Relaxed structures from a DFT study of these cases:
- an In vacancy with added 3 H near the interface of amorphous HfO2 on amorphous In2O3
- an In vacancy near the interface of amorphous HfO2 on amorphous In2O3

They can include metastable forms and reference structures, such as a clean host or a free molecule. Learned potentials proposed many of the starting structures, and made any amorphous part.

A periodic cell (H3Hf40In51O158, charge +1, net moment 1 μB), relaxed in r2SCAN:
252
Lattice="11 0 0 0 11 0 0 0 26.2338" pbc="T T T"
O 10.875 9.496 0.001
Hf 7.722 8.127 0.203
Hf 5.663 5.427 0.334
O 9.534 7.142 0.251
O 5.83 9.439 0.279
O 0 4.575 0.414
In 1.838 5.675 0.502
O 3.954 6.386 0.513
In 9.828 0.238 0.633
O 1.057 0.838 0.575
O 7.726 0.886 0.746
O 2.725 3.669 0.998
O 2.763 9.677 1.106
In 4.259 8.264 1.329
In 5.729 0.328 1.398
In 0.762 2.914 1.424
O 3.782 1.261 1.598
O 6.603 7.107 1.636
O 8.67 9.343 1.65
O 9.904 1.99 1.904
In 10.739 8.303 1.866
O 1.532 7.214 2.028
In 7.928 2.859 2.068
O 5.625 4.559 2.121
In 2.116 0.145 2.452
O 6.11 1.99 2.662
In 4.201 3.049 2.7
O 1.021 4.739 2.923
O 0.204 10.156 3.06
O 8.264 4.67 3.188
O 5.633 10.164 3.243
O 1.367 1.944 3.304
O 4.293 7.482 3.325
In 7.489 9.166 3.305
In 6.481 5.939 3.453
In 10.188 5.345 3.675
In 2.399 6.403 3.723
O 10.014 7.456 3.724
In 10.299 1.416 3.929
O 8.267 1.947 4.109
O 3.519 4.508 4.171
O 7.114 7.589 4.518
O 2.672 10.541 4.506
In 6.355 0.924 4.582
O 4.342 1.988 4.649
In 1.592 3.588 4.673
O 10.434 3.417 4.804
In 4.253 9.038 4.785
O 7.91 10.372 4.943
In 0.787 9.533 5.016
O 2.258 8.004 5.191
O 6.422 5.015 5.412
In 8.306 3.62 5.452
O 1.278 5.561 5.578
In 8.907 7.548 5.612
O 10.74 0.439 5.704
In 4.816 3.695 5.808
O 9.271 5.534 5.783
In 3.209 0.845 6.133
O 5.1 10.679 6.142
O 6.712 2.409 6.207
O 1.852 2.552 6.461
O 10.345 8.851 6.476
O 4.632 7.92 6.589
In 9.008 10.549 6.658
In 2.652 6.703 6.909
In 10.828 4.911 7.068
In 6.016 6.334 7.099
O 4.201 5.183 7.228
O 7.566 7.87 7.25
O 4.239 2.309 7.445
In 0.336 1.591 7.539
O 9.676 3.119 7.477
O 1.899 10.893 7.638
In 6.05 1.398 7.882
In 5.69 9.368 7.85
O 7.408 10.763 8.044
O 1.628 5.001 8.173
O 10.133 0.113 8.404
O 1.628 7.691 8.389
In 2.987 3.543 8.533
O 7.282 5.228 8.617
O 10.159 6.254 8.591
In 0.405 9.305 8.578
O 4.746 10.973 9.015
In 8.313 7.153 9.081
O 5.802 7.626 9.074
In 8.681 3.576 9.341
O 1.488 2.136 9.382
In 2.683 0.31 9.631
O 6.672 2.449 9.59
O 9.57 8.846 9.645
H 5.185 7.475 9.812
In 1.161 6.115 9.861
O 10.424 4.547 9.984
In 8.668 10.894 9.975
O 4.043 4.021 10.216
In 6.001 4.541 10.195
O 1.404 9.89 10.441
O 9.35 1.942 10.625
In 5.623 0.871 10.86
O 2.947 6.972 10.88
O 6.85 10.161 10.88
H 7.192 8.4 11.013
In 0.334 2.881 11.077
O 7.772 7.597 11.125
O 7.822 4.463 11.32
O 3.63 1.034 11.365
O 0.307 7.106 11.47
O 1.588 4.598 11.568
O 5.58 5.973 11.655
In 9.706 8.355 11.797
In 1.974 8.482 11.887
In 3.61 5.317 11.98
O 9.17 10.379 12.003
H 5.451 8.872 12.381
O 6.726 1.372 12.514
In 8.264 2.779 12.465
In 7.365 6.13 12.722
O 0.956 1.593 12.751
O 10.21 3.666 12.855
In 0.052 5.529 12.906
In 3.029 2.171 13.019
O 4.429 3.639 13.15
O 5.914 8.818 13.227
In 7.304 10.453 13.169
O 9.297 6.869 13.329
O 0.263 9.049 13.3
In 10.489 10.994 13.427
O 3.225 8.9 13.498
O 9.23 1.6 14.009
O 3.83 6.042 14.117
O 7.199 3.649 14.258
O 1.552 3.951 14.252
O 3.649 0.933 14.566
Hf 0.127 2.653 14.613
O 6.366 6.251 14.571
O 8.812 9.453 14.59
O 0.651 6.427 14.708
In 2.284 10.324 14.744
Hf 5.319 4.337 14.835
Hf 4.59 7.967 14.778
O 6.888 0.387 15.132
Hf 10.41 8.065 15.115
O 0.569 0.539 15.156
Hf 2.328 5.504 15.49
Hf 7.924 2.234 15.61
O 9.687 3.65 15.646
O 1.204 8.805 15.706
O 6.269 8.514 15.822
O 3.553 3.888 15.941
O 3.866 9.701 16.069
Hf 4.913 0.608 16.184
O 9.136 6.526 16.198
O 5.873 2.598 16.261
O 3.361 7.156 16.321
Hf 7.134 6.863 16.504
Hf 8.059 10.081 16.462
O 9.144 0.833 16.572
O 0.879 2.47 16.611
O 5.718 5.343 16.733
O 9.997 9.291 16.851
Hf 9.385 4.745 17.279
Hf 0.096 0.789 17.401
O 1.69 5.072 17.362
Hf 2.285 8.526 17.377
O 8.045 3.23 17.474
O 6.25 10.74 17.475
O 3.633 1.161 17.6
Hf 2.557 3.145 17.653
O 7.816 8.374 17.782
O 1.473 10.394 17.894
Hf 6.245 3.967 18.021
O 0.656 7.494 18.11
O 7.657 5.615 18.261
O 4.394 3.429 18.556
O 10.585 4.464 18.792
Hf 9.926 8.627 18.814
O 8.494 10.387 18.797
O 10.076 1.571 19.039
O 1.493 1.685 18.95
Hf 6.575 9.686 19.12
O 3.181 9.06 19.177
O 5.83 7.847 19.349
Hf 2.917 0.163 19.365
Hf 1.193 5.839 19.357
O 3.132 6.294 19.539
O 2.123 3.91 19.632
O 9.057 7.206 19.898
O 4.963 10.73 19.904
Hf 0.228 2.94 20.133
O 6.127 4.465 20.087
Hf 7.144 6.406 20.211
O 10.494 9.912 20.25
Hf 8.943 0.599 20.425
Hf 4.088 3.667 20.526
Hf 4.023 7.681 20.487
O 7.203 1.8 20.59
O 0.499 7.431 20.628
O 3.663 1.703 20.783
O 7.193 10.242 21.051
O 0.28 4.915 21.184
O 1.927 10.757 21.203
O 9.576 2.489 21.348
O 8.427 5.135 21.283
Hf 5.623 0.778 21.53
O 5.476 6.66 21.483
Hf 0.847 9.103 21.717
Hf 7.45 3.49 21.833
Hf 9.903 6.53 21.832
O 1.088 2.471 21.99
O 3.193 4.723 21.978
O 7.799 7.591 21.99
O 2.786 8.079 22.022
O 5.37 2.849 22.15
O 9.327 0.124 22.377
O 10.015 8.523 22.629
O 4.26 10.924 22.73
Hf 2.47 1.064 22.816
Hf 8.054 9.556 22.881
Hf 1.319 4.444 23.013
O 6.453 4.79 23.188
O 0.672 6.468 23.188
Hf 10.23 1.789 23.29
Hf 6.463 6.813 23.359
O 6.79 0.329 23.524
O 8.207 2.792 23.529
Hf 4.439 4.397 23.614
O 6.163 8.842 23.633
O 0.814 0.603 23.829
O 2.994 2.82 23.813
O 1.165 9.047 23.804
O 9.243 6.272 23.89
O 4.542 6.443 23.922
O 10.76 3.657 24.008
Hf 2.625 7.317 23.978
O 2.497 5.227 24.513
Hf 5.031 10.306 24.53
Hf 10.482 7.869 24.669
O 8.594 9.008 24.79
O 3.142 0.427 24.861
O 3.531 8.904 24.926
O 9.357 1.136 25.031
Hf 7.428 1.775 25.107
In 9.411 4.751 25.334
O 6.892 6.561 25.387
O 5 3.86 25.498
Hf 1.774 10.095 25.544
O 5.488 1.11 25.596
O 1.292 7.379 25.59
In 3.546 2.234 25.876
O 7.813 3.642 26.222

A periodic cell (H3Hf40In51O158, charge +2), relaxed in r2SCAN:
252
Lattice="11 0 0 0 11 0 0 0 26.2338" pbc="T T T"
O 10.905 9.501 0.023
Hf 5.395 5.495 0.191
O 5.854 9.498 0.244
O 9.527 7.205 0.304
Hf 7.739 8.212 0.267
O 10.972 4.571 0.397
O 1.114 0.848 0.536
In 9.826 0.233 0.611
O 3.793 6.546 0.595
O 7.738 0.882 0.72
In 1.71 5.754 0.768
O 2.734 3.721 0.974
O 2.824 9.705 1.137
In 0.784 2.901 1.348
In 5.758 0.376 1.386
In 4.381 8.358 1.482
O 3.81 1.307 1.583
O 8.678 9.43 1.719
O 9.933 1.99 1.835
O 6.587 7.486 1.886
In 7.972 2.883 1.998
O 5.569 4.721 2.004
In 10.655 8.424 1.975
O 1.423 7.372 2.18
In 2.161 0.19 2.461
O 6.126 2.092 2.604
In 4.222 3.124 2.661
O 1.031 4.861 2.867
O 8.301 4.746 2.97
O 0.204 10.28 3.108
O 1.396 2.013 3.249
O 5.636 10.195 3.231
In 6.577 5.928 3.399
O 4.227 7.553 3.44
In 7.435 9.043 3.378
In 10.155 5.415 3.635
In 2.365 6.515 3.821
O 9.836 7.522 3.762
In 10.327 1.427 3.854
O 8.288 1.968 4.047
O 3.516 4.526 4.156
In 6.38 0.949 4.525
O 2.684 10.61 4.506
O 4.393 1.984 4.619
In 1.578 3.653 4.626
O 10.437 3.46 4.692
O 7.056 7.499 4.727
In 4.225 9.094 4.883
O 7.844 10.357 4.974
In 0.799 9.664 5.082
O 6.467 4.885 5.31
O 2.228 8.111 5.313
In 8.366 3.549 5.494
O 1.283 5.621 5.558
O 10.71 0.541 5.69
O 9.227 5.525 5.716
In 4.802 3.696 5.776
In 8.926 7.563 5.774
In 3.223 0.905 6.13
O 6.786 2.311 6.214
O 5.075 10.677 6.223
O 1.871 2.623 6.424
O 10.305 8.977 6.477
O 4.637 7.908 6.658
In 8.964 10.668 6.652
In 6.098 6.339 6.854
In 2.68 6.751 6.975
In 10.799 5.013 7.056
O 4.271 5.221 7.193
O 4.256 2.368 7.428
O 9.669 3.172 7.418
O 7.449 7.895 7.422
In 0.355 1.647 7.501
O 1.893 10.945 7.589
In 6.031 1.382 7.88
In 5.669 9.355 7.911
O 1.64 5.064 8.137
O 7.405 10.763 8.161
O 10.221 6.604 8.26
O 10.133 0.192 8.367
In 2.969 3.582 8.5
O 1.736 7.798 8.462
In 0.356 9.295 8.531
O 7.279 5.256 8.572
O 4.727 0.09 9.087
In 8.438 7.113 9.128
O 1.487 2.184 9.346
In 8.699 3.58 9.325
In 2.643 0.358 9.618
O 6.657 2.481 9.57
O 5.374 8.091 9.561
H 4.42 7.934 9.701
O 9.562 8.956 9.672
In 0.965 6.149 9.767
O 10.427 4.48 9.984
In 8.713 10.928 9.959
In 5.99 4.546 10.071
O 4.044 4.063 10.192
O 1.346 9.96 10.408
O 9.287 1.929 10.64
H 6.22 9.362 10.686
O 2.874 6.975 10.824
In 5.504 1.048 10.893
H 5.502 6.957 10.98
In 0.305 2.894 11.062
O 7.904 7.389 11.093
O 6.637 10.174 11.052
O 3.521 1.169 11.39
O 7.656 4.42 11.389
O 0.232 7.109 11.442
O 5.524 6.142 11.533
O 1.553 4.584 11.608
In 9.614 8.357 11.794
In 1.909 8.505 11.784
In 3.511 5.32 11.906
O 9.067 10.395 12.007
O 6.711 1.375 12.494
In 8.271 2.758 12.481
In 7.44 6.139 12.672
O 0.875 1.576 12.752
O 10.174 3.688 12.931
In 0.032 5.543 12.876
In 2.953 2.274 13.079
O 4.463 3.715 13.097
In 7.289 10.488 13.199
O 0.298 9.045 13.259
O 9.329 6.912 13.441
O 3.235 8.965 13.378
In 10.46 10.948 13.431
O 6.209 8.678 13.771
O 9.227 1.561 14.034
O 3.603 6.144 13.957
O 1.629 3.826 14.23
O 7.253 3.534 14.314
O 6.292 6.101 14.449
O 3.662 0.937 14.544
Hf 0.111 2.617 14.605
Hf 4.377 7.911 14.632
O 8.954 9.51 14.608
In 2.271 10.341 14.687
Hf 5.387 4.17 14.831
O 0.636 6.319 14.753
O 6.94 0.347 15.133
Hf 10.419 7.995 15.107
O 0.573 0.52 15.172
O 6.431 8.559 15.251
Hf 2.335 5.419 15.467
Hf 7.972 2.157 15.671
O 9.693 3.556 15.728
O 1.218 8.803 15.698
O 3.592 3.821 15.906
O 3.89 9.628 16.003
Hf 4.924 0.584 16.174
O 9.079 6.383 16.155
O 5.889 2.528 16.26
Hf 7.126 6.728 16.347
O 3.405 7.088 16.283
Hf 8.119 10.023 16.467
O 9.219 0.738 16.624
O 0.932 2.468 16.601
O 5.733 5.251 16.671
O 9.853 8.897 16.925
Hf 9.363 4.691 17.327
Hf 2.363 8.509 17.349
Hf 0.166 0.807 17.418
O 1.785 5.025 17.375
O 7.188 8.367 17.43
O 8.043 3.156 17.548
O 6.299 10.805 17.458
O 3.595 1.057 17.565
Hf 2.6 3.093 17.648
Hf 6.263 3.937 18.043
O 1.36 10.269 17.991
O 0.821 7.416 18.111
O 7.625 5.609 18.224
O 4.438 3.323 18.551
O 10.633 4.444 18.782
O 8.539 10.135 18.775
O 1.52 1.636 18.947
O 10.089 1.523 19.025
Hf 10.214 8.588 18.961
Hf 6.546 9.65 19.078
O 3.248 8.997 19.167
Hf 2.936 0.101 19.403
Hf 1.281 5.781 19.355
O 5.844 7.844 19.518
O 2.159 3.85 19.616
O 3.215 6.219 19.62
O 9.016 7.278 19.794
O 4.981 10.732 19.876
Hf 0.244 2.906 20.128
O 6.132 4.466 20.084
Hf 7.141 6.401 20.253
Hf 8.952 0.519 20.396
O 10.544 9.965 20.371
Hf 4.112 3.619 20.518
O 7.223 1.766 20.553
O 0.461 7.489 20.593
Hf 4.051 7.626 20.598
O 3.659 1.659 20.797
O 7.208 10.204 21.012
O 0.332 4.926 21.156
O 8.478 5.116 21.249
O 1.994 10.672 21.216
O 9.592 2.452 21.309
Hf 5.658 0.741 21.529
O 5.49 6.607 21.622
Hf 7.496 3.451 21.797
Hf 0.883 9.091 21.835
O 3.219 4.68 21.95
Hf 9.9 6.535 21.855
O 1.105 2.448 21.967
O 7.839 7.545 21.985
O 5.405 2.823 22.119
O 2.764 7.976 22.112
O 9.28 0.12 22.361
O 10.018 8.517 22.678
O 4.28 10.875 22.707
Hf 2.511 1.042 22.805
Hf 8.042 9.539 22.88
Hf 1.327 4.43 23
O 6.523 4.737 23.204
O 0.558 6.418 23.231
Hf 10.246 1.743 23.255
O 6.786 0.275 23.476
O 8.23 2.723 23.471
Hf 6.622 6.736 23.476
Hf 4.469 4.371 23.566
O 6.187 8.771 23.638
O 0.823 0.516 23.73
O 3.014 2.794 23.794
O 9.083 6.278 23.91
O 1.181 8.97 23.895
O 10.763 3.623 23.976
Hf 2.661 7.271 24.11
O 4.686 6.347 24.175
O 2.545 5.209 24.42
Hf 5.056 10.271 24.526
Hf 10.467 7.861 24.738
O 3.153 0.407 24.835
O 8.585 9.028 24.815
O 9.383 1.088 24.992
O 3.558 8.889 24.951
Hf 7.449 1.749 25.081
In 9.411 4.7 25.288
O 5.502 1.104 25.55
O 4.976 3.82 25.465
O 6.884 6.577 25.585
O 1.265 7.283 25.635
Hf 1.819 10.088 25.597
In 3.539 2.22 25.862
O 7.879 3.541 26.132

A periodic cell (H3Hf40In51O158, charge +2), relaxed in r2SCAN:
252
Lattice="11 0 0 0 11 0 0 0 26.2338" pbc="T T T"
O 7.789 3.675 -0.002
Hf 7.725 8.129 0.197
Hf 5.702 5.404 0.324
O 9.541 7.15 0.256
O 5.832 9.438 0.287
O 10.993 4.58 0.418
In 1.851 5.662 0.468
O 3.979 6.355 0.507
In 9.819 0.241 0.646
O 1.045 0.842 0.585
O 7.716 0.906 0.754
O 2.714 3.663 1.003
O 2.754 9.673 1.112
In 4.243 8.248 1.282
In 5.718 0.325 1.399
In 0.748 2.911 1.419
O 3.772 1.259 1.601
O 6.62 7.092 1.619
O 8.675 9.359 1.641
In 10.751 8.296 1.848
O 9.891 2.003 1.925
O 1.543 7.192 2.007
In 7.907 2.869 2.061
O 5.638 4.547 2.121
In 2.104 0.145 2.452
O 6.1 1.984 2.672
In 4.201 3.05 2.689
O 0.996 4.723 2.937
O 0.209 10.134 3.05
O 8.229 4.678 3.237
O 1.339 1.937 3.318
O 4.325 7.455 3.307
In 7.5 9.194 3.294
O 5.63 10.171 3.258
In 6.379 5.998 3.448
In 10.171 5.356 3.661
In 2.405 6.388 3.694
O 10.026 7.459 3.726
In 10.282 1.449 3.959
O 8.255 1.965 4.112
O 3.515 4.514 4.156
O 7.104 7.62 4.505
O 2.672 10.534 4.51
In 6.346 0.932 4.582
O 4.316 1.997 4.651
In 1.601 3.575 4.66
In 4.262 9.038 4.759
O 10.423 3.455 4.884
O 7.92 10.389 4.941
In 0.78 9.517 4.996
O 2.264 7.994 5.154
In 8.219 3.696 5.359
O 6.358 5.056 5.401
O 1.3 5.55 5.583
In 8.887 7.564 5.597
O 10.745 0.437 5.71
In 4.784 3.699 5.813
O 9.238 5.555 5.825
In 3.201 0.843 6.128
O 5.113 10.7 6.145
O 6.691 2.454 6.197
O 1.841 2.562 6.474
O 10.348 8.838 6.476
O 4.62 7.929 6.581
In 9.018 10.547 6.656
In 2.638 6.709 6.871
In 10.834 4.819 6.978
In 5.981 6.333 7.109
O 4.148 5.185 7.239
O 7.548 7.873 7.246
O 4.225 2.307 7.457
In 0.341 1.571 7.561
O 9.737 3.087 7.586
O 1.905 10.886 7.643
In 5.705 9.37 7.828
In 6.045 1.394 7.855
O 7.422 10.776 8.04
O 1.526 4.948 8.228
O 10.143 0.081 8.42
O 1.599 7.654 8.364
In 2.959 3.542 8.528
O 7.223 5.229 8.618
In 0.41 9.295 8.576
O 10.044 6.039 8.673
O 4.762 10.959 9.005
In 8.23 7.159 9.102
O 5.802 7.636 9.078
In 8.627 3.562 9.333
O 1.482 2.115 9.408
In 2.705 0.288 9.624
O 6.667 2.435 9.576
O 9.574 8.786 9.625
O 10.085 5.087 9.835
H 5.204 7.486 9.831
In 1.3 6.157 9.886
In 8.687 10.87 9.968
O 4.002 4.041 10.218
In 5.971 4.519 10.21
O 1.431 9.861 10.424
O 9.411 2.002 10.6
In 5.645 0.842 10.839
O 2.998 6.99 10.938
O 6.875 10.136 10.868
H 7.2 8.427 11.043
In 0.382 2.776 11.138
O 7.765 7.608 11.149
O 7.801 4.43 11.317
O 3.656 1.012 11.353
O 1.508 4.588 11.459
O 0.352 7.117 11.465
O 5.582 5.959 11.662
In 9.725 8.341 11.787
In 1.983 8.505 11.927
In 3.61 5.301 12.01
O 9.204 10.384 11.984
H 5.451 8.852 12.375
O 6.751 1.351 12.488
In 8.27 2.774 12.474
In 7.367 6.12 12.726
O 1.002 1.558 12.799
O 10.224 3.659 12.797
In 0.06 5.528 12.905
In 3.08 2.122 13.025
O 4.43 3.632 13.146
O 5.921 8.806 13.218
In 7.307 10.436 13.164
O 9.308 6.851 13.313
O 0.266 9.027 13.311
O 3.241 8.92 13.518
In 10.431 10.934 13.531
O 9.254 1.615 14.01
O 3.834 6.044 14.112
O 1.543 3.983 14.209
O 7.202 3.637 14.253
O 3.678 0.914 14.58
Hf 0.151 2.651 14.613
O 6.369 6.243 14.576
O 8.842 9.482 14.57
O 0.656 6.423 14.71
Hf 5.33 4.332 14.846
Hf 4.603 7.974 14.788
In 2.294 10.329 14.778
O 6.905 0.385 15.128
Hf 10.426 8.045 15.129
O 0.578 0.534 15.185
Hf 2.337 5.505 15.494
Hf 7.938 2.23 15.616
O 9.7 3.655 15.628
O 1.215 8.795 15.713
O 6.303 8.522 15.803
O 3.552 3.881 15.927
O 3.885 9.693 16.088
Hf 4.931 0.607 16.203
O 9.136 6.522 16.189
O 5.885 2.595 16.265
O 3.375 7.152 16.321
Hf 7.141 6.86 16.513
Hf 8.065 10.075 16.47
O 9.159 0.826 16.569
O 0.894 2.482 16.598
O 5.726 5.332 16.736
O 9.991 9.262 16.844
Hf 9.398 4.742 17.272
Hf 0.112 0.801 17.412
O 1.7 5.072 17.361
Hf 2.296 8.517 17.39
O 8.062 3.227 17.47
O 6.269 10.742 17.48
O 3.639 1.163 17.603
Hf 2.567 3.149 17.66
O 7.812 8.37 17.788
O 1.476 10.391 17.893
Hf 6.261 3.962 18.03
O 0.66 7.489 18.105
O 7.67 5.61 18.26
O 4.403 3.437 18.552
O 10.594 4.464 18.786
Hf 9.936 8.626 18.822
O 8.506 10.383 18.795
O 1.496 1.69 18.942
O 10.078 1.578 19.041
Hf 6.584 9.684 19.129
O 3.184 9.065 19.182
O 5.833 7.848 19.35
Hf 2.923 0.164 19.369
Hf 1.196 5.84 19.358
O 3.133 6.304 19.526
O 2.129 3.911 19.633
O 9.061 7.209 19.899
O 4.969 10.733 19.901
Hf 0.229 2.944 20.138
O 6.137 4.463 20.088
Hf 7.15 6.406 20.212
O 10.501 9.918 20.252
Hf 8.948 0.602 20.427
Hf 4.095 3.67 20.526
Hf 4.027 7.68 20.487
O 7.207 1.805 20.59
O 0.5 7.437 20.62
O 3.67 1.706 20.777
O 7.199 10.247 21.052
O 0.281 4.917 21.181
O 1.931 10.763 21.202
O 8.431 5.138 21.286
O 9.577 2.493 21.354
Hf 5.624 0.784 21.528
O 5.478 6.655 21.477
Hf 0.851 9.107 21.715
Hf 7.456 3.493 21.837
Hf 9.907 6.533 21.832
O 1.09 2.472 21.99
O 3.197 4.725 21.976
O 7.801 7.594 21.99
O 2.791 8.086 22.019
O 5.373 2.853 22.151
O 9.328 0.129 22.381
O 10.02 8.526 22.628
O 4.263 10.93 22.731
Hf 2.468 1.066 22.819
Hf 8.059 9.558 22.882
Hf 1.322 4.444 23.009
O 6.455 4.794 23.191
O 0.684 6.473 23.179
Hf 10.23 1.79 23.298
Hf 6.458 6.818 23.353
O 6.795 0.337 23.532
O 8.211 2.806 23.541
Hf 4.443 4.398 23.612
O 6.164 8.848 23.631
O 0.813 0.607 23.836
O 2.993 2.823 23.811
O 1.172 9.053 23.801
O 9.258 6.275 23.891
O 4.539 6.446 23.913
O 10.767 3.659 24.011
Hf 2.627 7.321 23.97
O 2.498 5.228 24.514
Hf 5.031 10.309 24.528
Hf 10.486 7.874 24.666
O 8.598 9.011 24.789
O 3.14 0.426 24.863
O 3.536 8.899 24.94
O 9.353 1.146 25.043
Hf 7.42 1.775 25.103
In 9.41 4.748 25.327
O 6.901 6.566 25.374
O 5 3.849 25.494
Hf 1.77 10.097 25.543
O 5.482 1.107 25.6
O 1.296 7.384 25.587
In 3.541 2.234 25.873
O 10.875 9.502 26.231

A periodic cell (H3Hf40In51O158, charge +3, net moment 1 μB), relaxed in r2SCAN:
252
Lattice="11 0 0 0 11 0 0 0 26.2338" pbc="T T T"
O 10.872 9.483 0.022
Hf 7.709 8.143 0.198
Hf 5.591 5.452 0.319
O 9.515 7.171 0.303
O 5.845 9.479 0.267
O 10.96 4.538 0.423
In 1.828 5.594 0.458
In 9.784 0.207 0.62
O 1.067 0.792 0.564
O 3.886 6.404 0.575
O 7.718 0.885 0.728
O 2.693 3.635 0.994
O 2.698 9.559 1.206
In 0.731 2.813 1.273
In 4.357 8.287 1.345
In 5.747 0.349 1.393
O 3.783 1.238 1.596
O 6.516 7.216 1.677
O 8.627 9.381 1.669
O 9.883 1.968 1.876
In 10.628 8.365 1.893
In 7.927 2.898 2.049
O 5.602 4.593 2.111
O 1.418 7.152 2.065
In 2.117 0.157 2.465
O 6.117 2.015 2.652
In 4.199 3.05 2.685
O 1.034 5.042 2.881
O 0.188 10.197 3.054
O 1.362 2.044 3.227
O 8.231 4.726 3.161
O 5.606 10.18 3.245
In 7.454 9.165 3.331
O 4.277 7.516 3.357
In 6.447 5.968 3.463
In 10.125 5.441 3.66
In 2.47 6.458 3.796
O 9.95 7.544 3.758
In 10.303 1.477 3.9
O 8.272 2.011 4.117
O 3.511 4.517 4.152
O 2.639 10.592 4.509
In 6.352 0.965 4.574
O 4.345 2.005 4.643
In 1.589 3.65 4.626
O 7.078 7.607 4.573
O 10.457 3.52 4.696
In 4.228 9.095 4.797
In 0.739 9.574 5.017
O 7.857 10.405 4.962
O 2.224 8.068 5.202
O 6.404 5.029 5.425
In 8.284 3.662 5.461
O 1.312 5.594 5.582
O 10.72 0.497 5.673
In 8.842 7.593 5.696
In 4.803 3.706 5.816
O 9.255 5.579 5.775
In 3.182 0.889 6.131
O 6.703 2.414 6.224
O 5.069 10.704 6.178
O 1.831 2.602 6.411
O 10.285 8.914 6.482
O 4.606 7.915 6.562
In 8.979 10.639 6.655
In 2.647 6.746 6.925
In 10.833 4.943 7.03
In 5.979 6.334 7.138
O 4.175 5.194 7.239
O 9.648 3.164 7.419
O 7.479 7.858 7.382
In 0.336 1.644 7.512
O 4.209 2.337 7.457
O 1.88 10.95 7.63
In 5.651 9.372 7.839
In 6.01 1.385 7.881
O 7.393 10.769 8.093
O 1.598 5.024 8.181
O 10.119 0.193 8.373
O 1.609 7.74 8.372
In 2.97 3.588 8.542
O 7.232 5.235 8.649
O 10.184 6.259 8.56
In 0.4 9.369 8.552
O 4.723 0.019 9.068
In 8.385 7.123 9.154
O 5.426 7.758 9.202
In 8.634 3.549 9.304
O 1.449 2.198 9.363
H 4.503 7.675 9.523
In 2.651 0.384 9.641
O 6.643 2.449 9.588
O 9.59 8.915 9.622
In 1.106 6.165 9.835
O 10.287 4.576 10.033
In 8.712 10.905 9.972
O 4.017 4.103 10.226
In 5.98 4.5 10.202
O 1.389 9.946 10.405
O 9.311 1.953 10.618
H 6.468 9.275 10.607
O 2.934 7.022 10.81
In 5.53 0.96 10.896
O 6.759 10.162 10.874
H 5.472 6.956 11.041
In 0.301 2.884 11.092
O 7.889 7.453 11.099
O 3.558 1.203 11.367
O 7.646 4.433 11.46
O 1.522 4.633 11.521
O 0.292 7.127 11.467
O 5.514 6.141 11.571
In 9.658 8.354 11.786
In 1.945 8.53 11.84
In 3.498 5.352 11.962
O 9.081 10.377 12.008
O 6.767 1.252 12.468
In 8.252 2.737 12.503
In 7.405 6.25 12.713
O 0.918 1.582 12.755
O 10.192 3.682 12.871
In 0.023 5.554 12.903
In 2.989 2.287 13.091
O 4.481 3.744 13.102
In 7.249 10.334 13.223
O 6.075 8.602 13.325
O 0.291 9.054 13.269
O 9.348 6.917 13.424
O 3.246 9.06 13.38
In 10.423 10.936 13.481
O 3.627 6.225 13.939
O 9.262 1.587 14.04
O 1.641 3.88 14.183
O 7.236 3.461 14.309
O 6.331 6.065 14.493
O 3.683 0.978 14.56
Hf 0.144 2.636 14.6
Hf 4.511 8.015 14.592
O 8.927 9.485 14.605
In 2.276 10.38 14.693
O 0.644 6.331 14.769
Hf 5.42 4.173 14.856
O 6.936 0.334 15.137
Hf 10.428 8 15.124
O 0.577 0.544 15.177
Hf 2.387 5.486 15.461
O 6.385 8.502 15.518
Hf 7.988 2.129 15.685
O 9.708 3.577 15.695
O 1.224 8.823 15.687
O 3.598 3.853 15.895
O 3.893 9.676 15.995
Hf 4.94 0.588 16.183
O 9.075 6.413 16.162
O 5.907 2.525 16.303
O 3.448 7.124 16.278
Hf 7.111 6.762 16.406
Hf 8.087 9.983 16.476
O 9.215 0.712 16.622
O 0.945 2.49 16.591
O 5.755 5.238 16.709
O 9.887 8.947 16.923
Hf 9.381 4.705 17.3
Hf 2.386 8.528 17.311
Hf 0.161 0.825 17.416
O 1.807 5.057 17.37
O 8.079 3.161 17.538
O 6.296 10.765 17.473
O 3.615 1.087 17.58
Hf 2.609 3.127 17.643
O 7.385 8.339 17.62
O 1.373 10.306 17.979
Hf 6.288 3.917 18.063
O 0.828 7.445 18.094
O 7.653 5.593 18.26
O 4.435 3.365 18.565
O 10.645 4.465 18.771
O 8.562 10.194 18.818
O 1.52 1.669 18.945
Hf 10.215 8.614 18.95
O 10.09 1.556 19.036
O 3.242 9.022 19.15
Hf 6.579 9.669 19.115
Hf 1.279 5.81 19.329
Hf 2.936 0.133 19.383
O 5.838 7.87 19.51
O 2.153 3.878 19.631
O 3.218 6.21 19.628
O 9.065 7.274 19.836
O 4.976 10.751 19.89
Hf 0.244 2.934 20.125
O 6.147 4.466 20.101
Hf 7.162 6.412 20.21
Hf 8.964 0.554 20.415
O 10.563 9.988 20.37
Hf 4.103 3.678 20.526
Hf 4.043 7.658 20.547
O 7.227 1.8 20.58
O 0.491 7.514 20.574
O 3.675 1.703 20.794
O 7.202 10.249 21.05
O 0.311 4.946 21.165
O 2 10.72 21.223
O 9.598 2.481 21.337
O 8.461 5.148 21.276
Hf 5.636 0.787 21.511
O 5.485 6.597 21.547
Hf 7.484 3.487 21.822
Hf 9.917 6.555 21.828
Hf 0.891 9.12 21.803
O 1.112 2.478 21.981
O 3.207 4.705 22.008
O 7.827 7.58 21.989
O 5.396 2.857 22.146
O 2.797 8.059 22.081
O 9.294 0.14 22.387
O 10.03 8.529 22.665
O 4.289 10.93 22.736
Hf 2.498 1.065 22.813
Hf 8.052 9.557 22.884
Hf 1.327 4.452 22.991
O 6.501 4.761 23.232
O 0.674 6.48 23.18
Hf 10.252 1.774 23.27
Hf 6.502 6.784 23.375
O 6.809 0.308 23.545
O 8.241 2.794 23.525
Hf 4.475 4.372 23.611
O 6.171 8.816 23.642
O 0.822 0.56 23.765
O 3.035 2.795 23.828
O 9.239 6.269 23.904
O 1.184 9.013 23.875
O 10.79 3.642 24.006
O 4.58 6.404 24.01
Hf 2.651 7.294 24.032
O 2.488 5.208 24.522
Hf 5.046 10.302 24.526
Hf 10.476 7.855 24.7
O 8.596 9.013 24.807
O 3.138 0.385 24.882
O 9.386 1.145 25.032
O 3.555 8.875 24.989
Hf 7.442 1.76 25.085
In 9.39 4.687 25.284
O 6.894 6.556 25.435
O 4.978 3.864 25.524
O 5.487 1.122 25.582
O 1.282 7.333 25.634
Hf 1.799 10.049 25.594
In 3.569 2.21 25.866
O 7.816 3.615 26.209
